Calculated properties

## interface model of monoclinic HfO2(001) on a-SiO2, Si atom (bonded to 3 O at 1.60 to 1.63 Å and 1 Si at 2.37 Å; 1.3 Å from the defect's centre; 4.0 Å into the amorphous SiO2 from the interface) at an O vacancy (charge 0; 4.6 Å into the amorphous SiO2 from the interface) in a stack
HSE06 results
remark: one small model of the interface
ground-state IAO charge of Si: 1.37 e